Calculations on trimethoxy(propyl)silane adsorbed on bare Ru(0001) surface (1.01 nm² cell) with transition-state theory on optB88-vdW//r2SCAN+rVV10 (remark: not checked against measurements) yield a molecular desorption activation energy from the local Arrhenius slope at 250 °C of 1.52 eV, a log10 of the molecular desorption rate constant in s⁻¹ at 150 °C of 2.1, a log10 of the molecular desorption rate constant in s⁻¹ at 250 °C of 5.6, a log10 of the molecular desorption rate constant in s⁻¹ at 350 °C of 7.9 and a log10 of the molecular desorption rate constant in s⁻¹ at 450 °C of 9.6.

Calculations on H2 adsorbed on amorphous Al2O3 with 7.2 OH per nm², carrying the product of O-H* + Ru(tmm)(CO)3 → O-Ru(CO)3(tmm·H)* (1.11 nm² cell) with transition-state theory on r2SCAN+rVV10 (remark: not checked against measurements; one patch of a glass that a learned potential made; the precursor's own reaction is doubtful; the slab has a lower form) yield a molecular desorption activation energy from the local Arrhenius slope at 250 °C of 0.02 eV, a log10 of the attempt frequency for molecular desorption in s⁻¹ at 250 °C of 13.1, a log10 of the molecular desorption rate constant in s⁻¹ at 150 °C of 12.8, a log10 of the molecular desorption rate constant in s⁻¹ at 250 °C of 12.8, a log10 of the molecular desorption rate constant in s⁻¹ at 350 °C of 12.9 and a log10 of the molecular desorption rate constant in s⁻¹ at 450 °C of 12.9.